DFT results

Within r²SCAN+rVV10, the reaction LaCp3 → C15H14La* + H* (by C-H scission, on the surface's metal atoms; LaCp3 = tris(cyclopentadienyl)lanthanum) at a full inhibitor layer of butanethiol (bound by BuSH → C4H9S* + ½ H2; 5.6 per nm²) on bare TiN(100) slab (1.78 nm² periodic slab model) (remark: not checked against measurements; from a constrained structure, not a true saddle; other bonds change too; the inhibitors move aside, over an unknown barrier; the reference layer relaxed to a lower form) is found to have an E<sub>TS</sub> relative to the separated reactants of 6.04 eV, an activation energy E<sub>a</sub> referenced to the adsorbed state of 6.76 eV and a ΔE‡ shift of the TS level by the inhibitor (inhibited − uninhibited, best site on each) of 6.17 eV. The reaction O-[C3H9Si]* + Ru(EtCp)2 → O-Ru(EtCp)* + [C3H9Si]EtCp (Ru(EtCp)2 = bis(ethylcyclopentadienyl)ruthenium) at a full inhibitor layer of (dimethylamino)trimethylsilane (bound by SiMe3(NMe2) + H* → SiC3H9* + C2H7N; 3.1 per nm²) on hydroxylated (-111) surface of monoclinic HfO<sub>2</sub> with terminal and bridging OH coverages of 2.3 and 2.3 nm⁻², respectively (1.31 nm² periodic slab model) was studied in ωB97M-V//r²SCAN+rVV10 (remark: not checked against measurements; from a constrained structure, not a true saddle), where its E<sub>TS</sub> relative to the separated reactants equals 5.40 eV. Within optB88-vdW//r²SCAN+rVV10, the reaction [C6H5O3P]H* + MoCl5 → [C6H5O3P]MoCl4* + HCl at a full inhibitor layer of phenylphosphonic acid (bound by PhPO3H2 → PC6H6O3* + ½ H2; 2.0 per nm²) on bare W(110) (1.48 nm² cell) (remark: not checked against measurements) is found to have an E<sub>TS</sub> relative to the separated reactants of -1.85 eV, a ΔE<sub>rxn</sub> (separated reactants → adsorbed products) of -1.98 eV and a net reaction energy with reactants and products at infinite separation of -1.59 eV. The reaction Ru(EtCp)2 → Ru(EtCp)* + EtCp* (Ru(EtCp)2 = bis(ethylcyclopentadienyl)ruthenium) at a full inhibitor layer of butylsilane (bound by SiH3(nBu) → SiC4H11* + ½ H2; 6.1 per nm²), less one molecule per cell, on Cu (111), bare (1.48 nm² periodic slab model) was studied in rev-vdW-DF2//r²SCAN+rVV10 (remark: not checked against measurements; a surface atom is drawn up, over an unknown barrier; from a constrained structure, not a true saddle; its electronic state is in doubt), where its E<sub>TS</sub> relative to the separated reactants equals 4.45 eV and its activation energy E<sub>a</sub> referenced to the adsorbed state equals 5.20 eV. The reaction [C6H5O]* + HfCl4 → Cl* + [C6H5O]HfCl3 at a full inhibitor layer of phenol (bound by phenol + OH* → C6H5O* + H2O; 4.1 per nm²), less one molecule per cell, on amorphous SiO2 with 4.1 OH per nm² (1.45 nm² cell) was studied in optB88-vdW//r²SCAN+rVV10 (remark: not checked against measurements; an unconfirmed saddle; one patch of a glass that a learned potential made; the slab has a lower form), where its E<sub>TS</sub> relative to the separated reactants equals 0.61 eV and its activation energy E<sub>a</sub> referenced to the adsorbed state equals 1.36 eV. Within optB88-vdW//r²SCAN+rVV10, the reaction MoO2Cl2 → MoO2Cl* + Cl* at a full inhibitor layer of butanethiol (bound by BuSH → C4H9S* + ½ H2; 5.7 per nm²) on Ru(0001) with a (2×2) overlayer of 0.25 ML O in hcp hollow sites (1.76 nm² periodic slab model) (remark: not checked against measurements; from a constrained structure, not a true saddle; the inhibitors move aside, over an unknown barrier; the top may be a constrained point on the way into the layer) is found to have an E<sub>TS</sub> relative to the separated reactants of 1.22 eV.